crystal & case & theory & remark & result \\
\hline
Pca2_1 Hf₀.₅Zr₀.₅O₂ (110) slab in vacuum (8 cation layers) & P ∥ c, alternating Hf/Zr planes, 3 NH₃(ads)/37 Å² on each face & r2SCAN+rVV10 & not checked against measurements; some molecules are loosely bound and turn easily; sensitive to the arrangement of H & abs(E_vac(top face) − E_vac(bottom face)) 0.01 eV; ionisation energy change ΔIE from the bare film (bulk band-edge reference, two-face average) -0.73 eV \\
unsupported (001) nanosheet comprising 6 cationic layers of t-ZrO₂ (P42/nmc) & indexed with a = 3.6 Å, b = 3.6 Å, c = 5.2 Å, coverage of 3 H₂O per 26 Å² on each surface & r2SCAN+rVV10 & not checked against measurements; the film left that phase as it relaxed, and what it became depends on the search; some molecules are loosely bound and turn easily; sensitive to the arrangement of H & abs(E_vac(top face) − E_vac(bottom face)) 0.20 eV \\
a free-standing (100) film of 6 cation layers cut from monoclinic (P21/c) HfO2 & with 1 H2O taken up on each face per 27 Å² cell & HSE06 on r2SCAN+rVV10 geometries & not checked against measurements; sensitive to the arrangement of H & abs(E_vac(top face) − E_vac(bottom face)) 0.00 eV; ionisation energy change ΔIE from the bare film (bulk band-edge reference, two-face average) -0.98 eV \\